regular silicon-silicon bond near the interface of SiO2 with (001) silicon (structural model 3), 1.6 Å into the Si from interface 1, total charge 0, reaction: Si-Si + HCl → Si-Cl + H-Si / r²SCAN+rVV10 (remark: one path at one site in one model; not checked against measurements) / energy of the initial state with respect to the neutral site plus free HCl 0.22 eV / final-state energy on the reaction path, measured from the unreacted neutral site and isolated HCl 0.70 eV
V_O near the SiO2/Si0.5Ge0.5(001) interface, Si0.5Ge0.5 strained to Si, 0.9 Å into the Si0.5Ge0.5 from interface 1, total charge 0, reaction: Si-Si + HCl → Si-Cl + H-Si / HISS (remark: one path at one site in one model; not checked against measurements) / energy of the initial state with respect to the neutral site plus free HCl 0.70 eV / energy of the transition state with respect to the neutral site plus free HCl 1.44 eV / final-state energy on the reaction path, measured from the unreacted neutral site and isolated HCl -0.70 eV